Calculated properties

- a shorted capacitor of polar (Pca21) Hf0.5Zr0.5O2 (001) between Ta-ended TaC(111) electrodes, 8 cation planes thick, ordered alloy, rock-salt TaC strained to fit the film, abrupt single-domain model, polarization counted from cubic fluorite, at the interface that the polarization points away from: r2SCAN+rVV10 (remark: not checked against measurements) 2D density of Hf(film)···Ta(electrode) close contacts 12.6 per nm², minimum distance between Hf in the film and Ta in the electrode 3.06 angstrom, average Hf(film)–Ta(electrode) contact distance 3.58 angstrom